DFT results

* PtSrH4 (Immm): r2SCAN meta-GGA G 19.6 GPa, Young's modulus 51 GPa
* AlAuS2 (R-3m): r2SCAN+rVV10 G 32.2 GPa, Young's modulus 86.3 GPa
* Ag8Yb (I4/mmm): r2SCAN meta-GGA G 19.4 GPa, Young's modulus 54.2 GPa
* CuNi3LaSrP4 (Pmm2): r2SCAN meta-GGA G 39 GPa, Young's modulus 92 GPa
* Th2CO2 (P-3m1): r2SCAN meta-GGA G 84 GPa, Young's modulus 216 GPa
* NaVO3 (Cc): r2SCAN meta-GGA G 27.9 GPa, Young's modulus 73.2 GPa
* K4Ti3O6F4 (Fmm2): r2SCAN+rVV10 G 38.3 GPa, Young's modulus 98.8 GPa
* YCo3B2 (P6/mmm), no spin: r2SCAN meta-GGA G 134 GPa, Young's modulus 335 GPa
* Ga3As2SCl (Pmn2_1): vdW-DF3-opt2 G 15.5 GPa, Young's modulus 39.8 GPa
* Ba2AsCl (P3m1): r2SCAN+rVV10 G 12 GPa, Young's modulus 31.5 GPa
* MoMnB2 (Amm2): r2SCAN meta-GGA G 191.3 GPa, Young's modulus 459 GPa
* InErO3 (P6_3cm): r2SCAN meta-GGA G 66 GPa, Young's modulus 176 GPa
* VO2F (Cc): r2SCAN meta-GGA G 42.5 GPa, Young's modulus 88 GPa